Sc3SnB [Pm-3m, #221], (110) facet / GGA-PBEsol / surface formation energy 1.70 J/m2
SrCaZn2As3 [C2/m], (111) surface / r²SCAN / surface formation energy 0.60 J/m2
CaMg3Cu [Cmmm, #65], (041) facet / r²SCAN / surface formation energy 0.84 J/m2
ZnGa2GeN4 [Pmn2_1, #31], (230) facet / r²SCAN / surface formation energy 1.81 J/m2
NbNiSi [Pnma], (210) surface, no spin / r2SCAN+rVV10 / surface formation energy 2.64 J/m2
Hf3TaGa2 [Fmm2], (010) surface / r²SCAN / surface formation energy 2.47 J/m2
BiSb3Se6 [P21/m], (001) surface / r2SCAN+rVV10 / surface formation energy 0.24 J/m2
CuCdAlTe3 [I-42d, #122], (105) facet / r²SCAN / surface formation energy 0.38 J/m2
Gd2AgIn3 [Pmm2], (111) surface / r²SCAN / surface formation energy 0.90 J/m2
L21 Co2TiGa, (331) facet / r²SCAN / surface formation energy 2.55 J/m2
Sc3InS [Pnma, #62], (111) facet / r2SCAN+rVV10 / surface formation energy 1.29 J/m2
sulvanite-type Cu3NbS4, (110) facet / r²SCAN / surface formation energy 0.65 J/m2
CoGa15Bi8P8 [C2, #5], (10-1) facet / r2SCAN+rVV10 / surface formation energy 0.81 J/m2
MgCu2Ge2 [I4/mmm, #139], (103) facet / r²SCAN / surface formation energy 0.77 J/m2
Ti3GeN2 [P6_3/mmc, #194], (10-10) facet / r²SCAN / surface formation energy 1.60 J/m2
Sc4TlAl [P-6m2, #187], (21-30) facet / GGA-PBEsol / surface formation energy 1.39 J/m2
HfZr3O8 [I-42m, #121], (112) facet / r²SCAN / surface formation energy 1.31 J/m2
Nb8Rh [R-3, #148], (2-1-13) facet / r²SCAN / surface formation energy 2.34 J/m2
LaPd2Sb2 [P4/nmm, #129], (100) facet / r²SCAN / surface formation energy 0.79 J/m2
TiV2N [P4/nmm, #129], (001) facet / r²SCAN / surface formation energy 1.89 J/m2
ErCuGe [P6_3mc, #186], (10-11) facet / GGA-PBEsol / surface formation energy 1.70 J/m2
Sc5AsS4 [Immm, #71], (105) facet / r²SCAN / surface formation energy 0.64 J/m2
MoIn3Al8Sb12 [P1, #1], (1-10) facet / r2SCAN+rVV10 / surface formation energy 0.73 J/m2
AgZnInTe3 [C222_1, #20], (310) facet / r2SCAN+rVV10 / surface formation energy 0.40 J/m2
TlBrF [Pm, #6], (010) facet / r2SCAN+rVV10 (remark: may be polar) / surface formation energy 0.47 J/m2
alpha-ZnAl2S4, (311) facet / r2SCAN+rVV10 / surface formation energy 0.86 J/m2
CuAuGa2O4 [P-6m2, #187], (10-10) facet / r²SCAN / surface formation energy 0.90 J/m2
ZnGaPbBi3 [Imm2, #44], (001) facet / r2SCAN+rVV10 / surface formation energy 0.44 J/m2
Cd4Te6O13Cl6 [P-1, #2], (101) facet / r2SCAN+rVV10 / surface formation energy 0.57 J/m2
Co3Si [P6_3/mmc, #194], (0001) facet, NSP calculation / r²SCAN / surface formation energy 2.45 J/m2
SrSeO4 [I4_1/a, #88], (001) facet / r²SCAN / surface formation energy 0.48 J/m2
ThFe2SiC [Cmcm], (112) surface, no spin / r2SCAN+rVV10 / surface formation energy 2.07 J/m2